DFT results

GeIrS in P2_1/c, #14 was studied in r²SCAN, where its elastic constant (C44) equals 90.5 GPa, its elastic constant (C55) equals 85.2 GPa, its elastic constant (C66) equals 106 GPa, its elastic constant (C15) equals 5.6 GPa, its elastic constant (C25) equals -19.6 GPa and its elastic constant (C35) equals -26.6 GPa.

CoGaTeO6 in C2/c, #15 was studied in r2SCAN+U, where its quadrupole coupling size (Ga) equals 9.69 MHz, its highest NQR line (Ga) equals 4.86 MHz, its field gradient Vzz (Te) equals 3.33 ×10²¹ V/m² and its field gradient's asymmetry (Te) equals 0.82.